1. alpha-Al2O3 [R-3c, no. 167], hafnium-magnesium pair (Hf(Al)–Mg(Al)), charge +1, spin 1/2, about C1 symmetry, nucleus: O with 4 Al at 1.89 to 2.07 Å, 2.37 Å from the atom with the most spin: HSE06 hybrid DFT p-projected spin magnetization within the atom's PAW sphere 0.257 electrons
2. monoclinic ZrO2 [P21/c], Ir on Zr's site, charge +1, spin 1, about C1 symmetry, nucleus: O with 1 Ir at 2.05 Å and 3 Zr at 2.22 to 2.52 Å, 2.05 Å from the atom with the most spin: HSE06 hybrid DFT (remark: the ground state is unsure) p-projected spin magnetization within the atom's PAW sphere 0.046 electrons